First-principles data

compound	space group	system	functional	remark	surface formation energy [J m-2]
MgHgTe2	Pmn21	(100) surface, 6.9 Å film	SCAN+rVV10	doubtful: it includes the strain energy of another functional's geometry	0.3
Rh3NiGa2	P4/mmm	(110) surface, 6.3 Å film	DFT (PBEsol)	-	1.8
TiMoAl2	Imm2	(010) surface, 12.6 Å film	hybrid DFT (HSE06)	doubtful: it includes the strain energy of another functional's geometry	2.0
AuAg4	I4/mmm	(110) surface, 6.1 Å film	PET-OMat-S (machine-learned potential)	-	0.8
Al2 Nb1 Rh1 Ru2	P4mm, No. 99	(110) slab, thickness t = 8.6 Å	r2SCAN+SOC	doubtful: it includes the strain energy of another functional's geometry	2.2
Mg3Y3AgZn2	P-62m	(10-10) surface, 19.4 Å film	SevenNet-l3i5 (machine-learned potential)	-	0.7
Ti3V2N4	C2/m	(110) surface, 11.1 Å film	DFT (r2SCAN)	-	3.3
Ga4 In1 Ir5	P4/mmm, No. 123	(101) slab, thickness t = 11.8 Å	hybrid DFT (HSE06)	doubtful: it includes the strain energy of another functional's geometry	2.2
C1 Cr1 N1 Nb1	R3m, No. 160	(11-20) slab, thickness t = 9.2 Å	PET-OMat-S (machine-learned potential)	-	2.2
VAlO3	P21/m	(100) surface, 9.8 Å film	PBEsol+U	not the ground state; doubtful: it includes the strain energy of another functional's geometry	1.8
La2 Pd2 Pt1	Immm, No. 71	(001) slab, thickness t = 12.1 Å	rev-vdW-DF2	doubtful: it includes the strain energy of another functional's geometry	1.5
Al3 Au1 La3 Si2	P-62m, No. 189	(10-10) slab, thickness t = 18.7 Å	HISS	doubtful: it includes the strain energy of another functional's geometry	0.9
Co4 Ge6 Hf1	I-42m, No. 121	(001) slab, thickness t = 4.3 Å	MACE-MPA-0 (machine-learned potential)	-	1.4
Cd1 Li1 P1 Se4	I-4, No. 82	(100) slab, thickness t = 6.2 Å	r2SCAN+D3(BJ)	-	0.4
KNaCu2Te2	P-3m1	(11-20) surface, 6.6 Å film	r2SCAN+SOC	doubtful: it includes the strain energy of another functional's geometry	0.4
diindium selenide	P6_3/mmc, No. 194	(0001) slab, thickness t = 11.3 Å	HSEsol+SOC	doubtful: it includes the strain energy of another functional's geometry	0.3